Computed values

compound, case, theory, remark, log10(rate on TiSi2(001) / rate on SiO2) at 150 °C, log10(rate on TiSi2(001) / rate on SiO2) at 250 °C, log10(rate on TiSi2(001) / rate on SiO2) at 350 °C
bare C54-TiSi2(001) versus amorphous SiO2 with 4.1 OH per nm², "initial uptake of tetraisopropoxohafnium with no inhibitor, precursor at 10 Pa", transition-state theory on r²SCAN+rVV10 (no better than guessing on published processes), "this method missed its lab check on sticking probabilities; first steps on ideal surfaces, not a film's selectivity; one patch of a glass that a learned potential made; the slab has a lower form; this approach missed its lab check on selectivity; uptake on TiSi2(001) may be too high", 0.0, 0.0, 0.0